Simulation summary

crystal  space group  functional  result
Zn2Sn2AsP3  C2  DFT-r2SCAN  bulk elastic modulus 71 GPa
Ti3GaC2 MAX phase  -  DFT-r2SCAN  E_form -0.93 eV per atom